CsRbSnClI5 [Imm2, #44] by PBE → highest Γ-point phonon frequency of the simulation cell 242.4 cm^-1